Calculations on a neutral N vacancy in CoGa2N3 [P-4m2] with DFT (r2SCAN) yield a ΔM_tot per vacancy of 0.00 Bohr magnetons. With r2SCAN+U, we obtain for a neutral O vacancy in alpha-Co2P2O7 a ΔM_tot per vacancy of 0.00 Bohr magnetons. With DFT (r2SCAN), we obtain for a neutral Fe vacancy in Fe2Rh3Zn [P-3m1] a ΔM_tot per vacancy of -4.62 Bohr magnetons. Calculations on a neutral O vacancy in Pt4Sc3InO14 [R-3m] with DFT (r2SCAN) yield a ΔM_tot per vacancy of 0.00 Bohr magnetons. Calculations on a neutral O vacancy in Cu6ZnO8 [Fm-3m] with DFT (r2SCAN) yield a ΔM_tot per vacancy of -0.66 Bohr magnetons. With r2SCAN+rVV10, we obtain for a neutral Te vacancy in BaAc2Te4 [I-42d] a ΔM_tot per vacancy of 0.00 Bohr magnetons. Calculations on a neutral Mn vacancy in Er2MnN3 [Immm] with DFT (r2SCAN) (remark: 4f moments left out) yield a ΔM_tot per vacancy of 6.21 Bohr magnetons. Calculations on a neutral Zn vacancy in RbZnHTe [P21/m] with r2SCAN+rVV10 yield a ΔM_tot per vacancy of 0.00 Bohr magnetons. Calculations on a neutral Se vacancy in Ca2Cd2As2Se [R-3m] with r2SCAN+rVV10 yield a ΔM_tot per vacancy of 0.00 Bohr magnetons. Calculations on a neutral Se vacancy in YSc3Se6 [R3] with r2SCAN+rVV10 yield a ΔM_tot per vacancy of 0.00 Bohr magnetons. Calculations on a neutral Co vacancy in CoPt2 [I4/mmm] with DFT (r2SCAN) yield a ΔM_tot per vacancy of -2.27 Bohr magnetons. Calculations on a neutral O vacancy in HfAs2O7 [P21] with DFT (r2SCAN) yield a ΔM_tot per vacancy of 0.00 Bohr magnetons. Calculations on a neutral O vacancy in Ti2SnO6 [P42/mnm] with DFT (r2SCAN) yield a ΔM_tot per vacancy of 0.00 Bohr magnetons. With DFT (r2SCAN), we obtain for a neutral N vacancy in B13C3N12 [P-6] a ΔM_tot per vacancy of 0.00 Bohr magnetons. Calculations on a neutral Mo vacancy in 3R-MoSe2 with r2SCAN+rVV10 yield a ΔM_tot per vacancy of 0.00 Bohr magnetons. With DFT (r2SCAN), we obtain for a neutral Al vacancy in TaNiAl [F-43m] a ΔM_tot per vacancy of 2.21 Bohr magnetons.